First-principles data

Within r²SCAN+rVV10, orthorhombic H5NCl2 [Imm2, no. 44] (+5.4% shear strain between [010] and [001]) (remark: doubtful) is found to have an orientationally averaged effective hole mass (harmonic average) of 3.973 mₑ.